{"formula": "LaTiFe4Si4", "sg": "C2/m", "xc": "PET-OMat-S (machine-learned potential)", "V/N [Å³ per atom]": 14.6}
{"formula": "HfZr2TiO8", "sg": "I-4", "case": "ε_[110] = -2%, uniaxial", "xc": "PBEsol", "V/N [Å³ per atom]": 10.9}